formula; space group; case; theory; result
LaPd2Si; Pnma; -; r²SCAN; magnetic moment per atom 0.00 μ_B/atom
Mn2Hf3Ta2O13; C2/m; -; GGA-PBE; mean atomic volume 13.8 Å³ per atom
MnTi(BO3)2; R-3; gap: HSE06, wavelength: 589, thickness: 500; r²SCAN+U with independent particles and HSE06's gap; high-frequency dielectric constant ε_∞ in the independent-particle approximation 4.08
Tl2Mg3(CN2)4; C2/m; -; r²SCAN+rVV10; formation energy from the elements -0.53 eV atom⁻¹